We ran r2SCAN+rVV10 on the reaction Al-O + NH3 → Al-NH2 + H-O of one molecule with one Al-O bond in amorphous Al2O3 (at one 1.82 Å bond picked as typical, with the attacked Al bonded to 5 O, and the leaving O to 3 Al at angles of 118° and 132° to the bond) (remark: barely checked against measurements; a learned potential made the glass; other bonds change too; probably about 0.2 eV too low, to judge by coupled cluster on molecules; the search is unsure in glasses with a metal; includes the molecule's move from another atom, where it may react more easily; the attacked bond doesn't fully break) and found that its reaction barrier measured from the molecule's most stable state beside the bond is 0.75 eV. We ran PBE0-D3(BJ)/SMD//B3LYP-D4 on HF-induced splitting of InCl2(H2O)-SbH2 (InSb model cluster) at its In–Sb bond under aqueous conditions (1 M etchant, 3 more waters treated explicitly, bond from the metal to the incoming group forms first) (remark: this method missed its lab check; includes the metal's uptake of water; the metal may hold too few waters) and found that its Gibbs free energy of the reactant complex relative to the separated reactants at 25 °C is 6.0 kJ/mol, its G(TS1) − G(separated reactants) for In–F formation at 25 °C is 30.7 kJ/mol, its Gibbs free energy of the first intermediate (bond intact, new non-water ligand on the metal) relative to the separated reactants at 25 °C is 11.0 kJ/mol, its ΔG of TS2 vs. separated reactants (H transfer, 25 °C) is 95.5 kJ/mol, its relative Gibbs energy ΔG of INT2 (bond uncleaved, incoming non-water group bound to the metal, 25 °C, separated reactants as zero) is 63.8 kJ/mol and its ΔG of the product complex vs. separated reactants (25 °C) is 62.0 kJ/mol. When an interstitial H atom (H_i) in 4H-SiC (net spin moment: 1 μB for charge 0, 0 μB for charge -1, metastable defect configuration for charge -1) is calculated with HISS + one-dimensional multiphonon theory with HSE06 coupling (remark: one charge is never the lowest (negative U); such values missed their lab check badly, and real capture can be far faster), the electron capture cross section by direct multiphonon emission at 300 K for the defect in charge state 0 is 5e-19 cm². When the etch step (*N)2(*NH)Si(CF3) + HF(g) → (*N)2SiF(CF3) + *NH2 (HF breaking the Si-N back bond (to *NH)) on β-Si3N4(0001) with a mixed termination of 6.0 NH2 nm⁻² and 6.0 NH nm⁻² (supercell cross-section 1.50 nm²) is calculated with r2SCAN+rVV10 (remark: this method missed its lab check on barriers; a higher saddle may lie on the way), the activation energy from the adsorbed state is 1.97 eV, the TS energy relative to isolated reactants is 1.24 eV and the reverse barrier height (from an intermediate state) is 0.45 eV. When the gas-phase DEA channel GeCl2(PH3) + e⁻ → GeCl2⁻ + PH3 is calculated with CCSD(T)//ωB97X-D3(BJ) (remark: not checked against measurements), the thermodynamic threshold (T = 0 K) is -1.09 eV. We ran ωB97M-V//ωB97X-D3(BJ) on the gas-phase dissociation MoO(Me-amd)⁺ → MoO + Me-amd⁺ (rearranged) (Me-amd: N,N'-dimethylacetamidinato) (remark: not checked against measurements) and found that its 0 K dissociation energy is 6.55 eV. When SiHBr_ad → SiBr_ad + H_ad on TiSi2(021) (C49 phase, Si termination, axes b > c > a) is calculated with harmonic transition-state theory on r2SCAN+rVV10//rev-vdW-DF2 (remark: the same calculation in rev-vdW-DF2 missed its lab check on barriers), the base-10 logarithm of the forward reaction rate constant in s⁻¹ at 200 °C is 10.0, the base-10 logarithm of the forward reaction rate constant in s⁻¹ at 300 °C is 10.5, the base-10 logarithm of the forward reaction rate constant in s⁻¹ at 400 °C is 11.0 and the log10 of the site-normalized backward rate constant in s⁻¹ at unit coverages, 300 °C is 5.8. When a Si dopant on an Al site (SiAl) in AlSb in F-43m is calculated with DD-RSH-CAM (remark: spin-orbit coupling matters here, and is left out; a charge may not be stable; this method missed its lab check), the transition level ε(+/0) measured from the VBM is 1.42 eV, the transition level ε(+/0) measured down from the CBM is 0.37 eV, the transition level ε(0/-) measured from the VBM is 1.55 eV and the transition level ε(0/-) measured down from the CBM is 0.24 eV. When an In atom (neighbours O at 2.11, 2.11, 2.18 and 2.20 Å; H at 1.86 Å; nearest metal Zn at 3.03 Å; 1.86 Å from the defect) at an O vacancy holding one H (charge +1; as H on metal; the missing O was bonded to 2 In and 1 Zn; nearest metals Zn at 1.9 Å, In at 1.9 Å, In at 2.1 Å, Zn at 3.4 Å and Zn at 3.5 Å) in indium zinc oxide (amorphous, 1 In per 1 Zn) is calculated with r2SCAN ΔSCF (remark: not checked against measurements; a learned potential made the glass; without the cell's charged background, about 0.2 eV higher per unit of positive charge), the In 3d chemical shift in binding energy, referenced to the average of all In sites in the defect-free film is 0.34 eV. When the 8-formula-unit SrTiO3 perovskite supercell with 1 Ta substituted for Ti and 1 N for O (stress-free P1 cell, most stable ordering found, pseudocubic frame with a ≤ b ≤ c) is calculated with PBEsol on r2SCAN+rVV10 geometries (remark: not checked against measurements), the ⟨Z*_aa⟩ of N is -2.29 e, the average Born dynamical charge of N along b is -2.28 e and the average c-axis Born charge of nitrogen is -7.38 e. We ran ωB97M-V/SMD//B3LYP-D4 on Si-Sn bond breaking by F⁻(aq) in SiGeSn modeled as a SiH3-SnH3 cluster (3 extra explicit H2O, [etchant] = 1 M, associative pathway) (remark: this method missed its lab check) and found that its electronic part (gas phase) of the Gibbs activation barrier at 25 °C is -69.9 kJ/mol, its implicit solvation contribution to the free energy barrier at 25 °C is 82.8 kJ/mol, its ΔZPE‡ at 25 °C is -1.9 kJ/mol, its thermal enthalpy contribution to the Gibbs free energy of activation at 25 °C is -2.6 kJ/mol and its entropic contribution (−TΔS‡) to the Gibbs free energy of activation at 25 °C is 53.4 kJ/mol. When Cu_6/Si(100)-(2×1) with each dimer capped by one NH2 and one H, all NH2 groups lying along one side of the row (most favorable adsorption geometry found, cluster unreacted with the surface) is calculated with r2SCAN+rVV10 (remark: this method missed its lab check; an atom lies within the surface; a larger cell may hold a lower, longer shape; rests on an intact structure that is metastable against reacting with the surface), the formation energy per atom relative to the bulk metal is 1.12 eV, the E_bind per atom, free-atom reference (positive = stable) is 3.01 eV, the ΔE of fission into supported clusters of size 4 and 2 is 1.10 eV and the ΔE of fission into supported clusters of size 3 and 3 is 0.77 eV.